{"compound": "ZrSnSe4 (zirconium tin selenide)", "space_group": "P2/m", "system": "(100) biaxial strain, ε = -3%", "method": "LDA", "strain energy E_s [meV per atom]": 15.05, "mean biaxial stress (tension positive) [GPa]": -3.486}
{"compound": "Sc3In2N5", "space_group": "R-3m", "system": "at 4 GPa", "method": "GGA-PBE", "effective mass of electrons [m0]": 0.61}
{"compound": "Ba2LiScO4 (barium lithium scandium oxide)", "space_group": "P4/mmm", "system": "(001) plane strained biaxially by +1%, remaining dimensions unchanged", "method": "GGA-PBEsol", "effective mass of electrons [m0]": 0.50}
{"compound": "B3SbN2As2", "space_group": "P3m1", "system": "on the lattice of B3AlN2As2", "method": "LDA", "D(E) averaged from about 0.2 eV below to about 0.2 eV above E_F [states/eV per atom]": 0.188}
{"compound": "Ta3Ge4Si2", "space_group": "C2", "system": "+2.25% shear strain between [010] and [001]", "method": "optB86b-vdW", "D(E) averaged from about 0.2 eV below to about 0.2 eV above E_F [states/eV per atom]": 0.385}
{"compound": "ZrW5N6 (zirconium tungsten nitride)", "space_group": "P-31m", "method": "PET-OMat-S (machine-learned potential)", "minimum optical phonon frequency ω_min at the Γ point (imaginary modes negative) [cm⁻¹]": 112.7}
{"compound": "ordered Mg0.25Zn0.75S0.5Te0.5", "space_group": "P3m1", "method": "r²SCAN", "volume [Å3/atom]": 24.7}
{"compound": "Lu4Ti3O12 (lutetium titanium oxide)", "space_group": "R-3", "system": "external pressure of 8 GPa", "method": "r²SCAN", "m_h* (harmonic average over directions) [m0]": 0.945}
{"compound": "Pb3CdSeTe3", "space_group": "Pmmm", "system": "-1.2% uniaxial strain along [010]", "method": "GFN1-xTB (tight binding)", "minimum optical phonon frequency ω_min at the Γ point (imaginary modes negative) [cm⁻¹]": -44.49}
{"compound": "zirconium monophosphide (ZrP)", "space_group": "Fm-3m", "system": "external pressure of 7.5 GPa", "method": "r²SCAN", "remark": "without LO-TO splitting", "ω_max(Γ) [cm⁻¹]": 344}
{"compound": "TiPtSi (titanium platinum silicide)", "space_group": "F-43m", "system": "(001) plane strained biaxially by -2.4%, remaining dimensions unchanged", "method": "GGA-PBE", "strain energy E_s [meV per atom]": 23.75, "mean biaxial stress (tension positive) [GPa]": -9.746}
{"compound": "Pb3CdTe4 (lead cadmium telluride)", "space_group": "R-3m", "method": "PET-OMat-S (machine-learned potential)", "shear modulus (VRH average) [GPa]": 10.68, "Young's modulus (Voigt–Reuss–Hill average) [GPa]": 29.32, "single-crystal elastic constant C11 [GPa]": 49.99, "single-crystal elastic constant C12 [GPa]": 33.93, "single-crystal elastic constant C13 [GPa]": 30.82, "single-crystal elastic constant C33 [GPa]": 54.86}